Calculated properties

Q: What does PET-MAD-S 1.6 (machine-learned potential) give for NbMoN2 [P63/mmc, no. 194]?
A: The lowest optical phonon at the zone centre (negative if imaginary) is 128.5 cm⁻¹.

Task: estimate the r²SCAN result for MoW2Al3O12 [C2/m].
Answer: volume 10.0 Å³ per atom

Q: What does r²SCAN give for a neutral W vacancy (site 1 of 3) in TaNb4W5 [P4/mmm] (40-atom cell, from the pure elements)?
A: The defect formation energy is 2.98 eV.

Task: estimate the rVV10 result for a Te dopant on a Se site (TeSe) (site 1 of 2) in SeS2 [P1, no. 1] (1/12 substitution).
Answer: calculated widest gap near the Fermi level 1.208 eV and calculated gap between filled and empty levels 1.208 eV

Task: estimate the GGA-PBEsol result for NiAu2Zn [P4mm, no. 99].
Answer: bulk modulus 168 GPa

Q: What does GGA-PBEsol give for the (11-20) MgInVCl6 surface [P312, no. 149] (6.3 Å thick layer)?
A: The electron affinity is 5.06 eV.

Q: What does DD-RSH-CAM give for a Si dopant on a P site (SiP) (next to 4 Al) in In3Al3P2As4 [P3m1, no. 156] (1/6 substitution) (remark: doubtful: the run may have ended in a false, metastable or unconverged electronic or spin state)?
A: The calculated widest gap near the Fermi level is 1.027 eV, the net spin moment of the cell is 0.000 μB and the largest spin moment on one atom is 0.000 μB.

Task: estimate the rev-vdW-DF2 result for neutral antisite Sb on the Te sublattice (SbTe) (3-fold site) in BiSb2Te4 [R-3m, no. 166] (28-site supercell) (remark: doubtful).
Answer: density of states within about 0.4 eV of the Fermi level 0.404 states/eV per atom